Calculated properties

Compound; System; Theory; Remark; Equivalent sphere diameter above which it is more stable than the rutile (P42/mnm) phase (at that phase's density) [nm]
Wulff-shaped particle of α-PbO2-type (Pbcn) TiO2; bare, from bulk and surface energies alone; one-shot HSE06 on r2SCAN+rVV10 orbitals and geometries; "the same calculation in r2SCAN+rVV10 missed its lab check; probably wrong, as the bulk phases come out in the wrong order"; 67